When an As vacancy with added O near the Al₂O₃/As-terminated GaAs(001) interface (top interface Al₂O₃/GaAs(001) with As termination, no. 1, 0.7 Å on the GaAs side) is calculated with TASK (remark: one site in one model; the same calculation in HSE06 missed its lab check), the transition level above valence band of GaAs (+1/-1) is 0.38 eV.